thermally activated ALD of IrSi using Ir(CH2CHCH2)(CO)3/SiH4/H2 cycles on IrSi(011) terminated by silicon (cell edges b < a < c), doses: 10 Pa for 2 s then 100 Pa for 10 s then 100 Pa for 10 s, with 5 s purges by a mean-field microkinetic model on RPBE//rev-vdW-DF2 (worse than guessing on published processes) (remark: this model missed its lab check; growth from the precursor alone may be false; the model has no sink for the precursor's carbon, so any that stays limits growth; self-limited growth, off the film's composition) -> net Ir growth per cycle (200 °C) 0.68 atoms/nm², net Si growth per cycle (200 °C) 1.1 atoms/nm²
Ir deposition on an Ir(211) substrate by thermal ALD with sequential exposures to Ir(C5H7O2)(CO)2 and SiH4, doses: 10 Pa for 2 s then 100 Pa for 10 s, with 5 s purges, acac: acetylacetonate by a mean-field microkinetic model on r²SCAN+rVV10//rev-vdW-DF2 (worse than guessing on published processes) (remark: this model missed its lab check; every site acts as a step edge in the model; the precursor already loosens a ligand as it lands; the model has no sink for the precursor's carbon, so any that stays limits growth; no growth of Ir, with solid SiC favoured; that may be false, as this functional puts deposition too far uphill; not yet steady) -> net Ir growth per cycle (100 °C) 0.0091 atoms/nm², net Ir growth per cycle (300 °C) 0.00 atoms/nm²